bare monoclinic HfO2(001), surface Hf atom (bonded to 4 O and 2 H; 0.8 Å below the adsorbate-free surface's top heavy atom) beside reacted SiHMe3 (split into C3H9Si (on Hf and O) and H (on Hf)), coverage 0.95 per nm² by r2SCAN+rVV10 (remark: the surface is metastable, as it has a lower form; other products may be lower) → shortest bond length Hf-O 1.91 Å, longest bond length Hf-O 2.11 Å, shortest bond length Hf-H 1.98 Å, longest bond length Hf-H 2.35 Å